Computed values

At the DFT-PBEsol level, ZnSiPAs (R3m) (remark: doubtful: it includes the strain energy of another functional's geometry) shows an enthalpy of formation of 0.06 eV per atom.

At the RPBE level, a free-standing 2D crystal of MoSTe (R3m, rhombohedral) (2 ML) (remark: doubtful) shows an EA of 3.16 eV.

According to DFT-r2SCAN, a (11-20)-oriented surface of CdHgTe2 (P3m1, trigonal) (9.2 Å thin film) has an EA of 3.99 eV.

At the DFT-r2SCAN level, the Va_Sc^{0} defect (site 1 of 2) in Y2Sc2InN5 (R3m, rhombohedral) (supercell size: 30 atoms) shows an average outward relaxation of the first-neighbor shell around the defect of 0.176 angstrom and a maximum host-atom displacement of 0.184 angstrom.

At the DFT-PBEsol level, a free-standing 2D crystal of Sn2Ge2Se5S3 shows an enthalpy of formation of -0.25 eV per atom.

At the DFT-PBEsol level, the Ga_Si defect in CePd2Si2 (I4/mmm, tetragonal) (-1.6% biaxial strain in the (001) plane, 1/10 doping) shows a D(E) averaged from about 0.4 eV below to about 0.4 eV above E_F of 1.605 states/eV per atom, a degree of spin polarisation around E_F of 14.93 % and a highest spin magnetic moment among all atomic sites of 0.198 μ_B.

At the DFT-r2SCAN level, Ga substituting for Zn in HgZnS2 (P3m1) (1 in 9) shows a ΔE_sub of 1.26 eV.

According to DFT-PBE, the Va_Ta^{0} defect in anti-CdI2-type tantalum hemicarbide (27-atom supercell, C-rich conditions) (remark: doubtful: it includes the strain energy of another functional's geometry) has an energy of formation of 4.06 eV.

At the SCAN level, P substituting for N in Ti2NbCN2 (Immm) (25% P) shows a D(E) averaged from about 0.4 eV below to about 0.4 eV above E_F of 0.294 states/eV per atom.

At the DFT-PBEsol level, a neutral P-on-Co antisite in CoP3 (Im-3) (32-atom cell) shows an average outward relaxation of the first-neighbor shell around the defect of 0.140 angstrom and a maximum host-atom displacement of 0.150 angstrom.

According to DFT-PBE, a (11-20)-oriented surface of PtSeTe (P-3m1, trigonal) (7.8 Å thin film) has a vacuum work function of 4.94 eV.

At the PBE+D3(BJ) level, the Va_Cd^{0} defect in cadmoselite (cadmium selenide) (36-atom supercell, Cd-rich conditions) (remark: doubtful: it includes the strain energy of another functional's geometry) shows an energy of formation of 3.19 eV.